{"compound": "Sn₃HgMg₄S₆Te₂", "space_group": "I4mm", "method": "r²SCAN", "remark": "doubtful: the cell and its end members may not have kept one structure", "excess enthalpy over a mechanical mixture of P4mm Hg₂Mg₂S₃Te and P4mm Sn₂Mg₂S₃Te [meV per atom]": -2.783}
{"compound": "SnHgMg₂S₃Te", "space_group": "Imm2", "method": "r²SCAN", "remark": "doubtful: the cell and its end members may not have kept one structure", "excess enthalpy over a mechanical mixture of P4mm Hg₂Mg₂S₃Te and P4mm Sn₂Mg₂S₃Te [meV per atom]": 5.983}